Simulation summary

When ScNa3As2Se6 (#12) is calculated with DFT-r2SCAN, the hole mass (along a) is 0.30 m_e, the hole mass (along b) is 0.54 m_e and the hole mass (normal to the ab plane) is 2.2 m_e.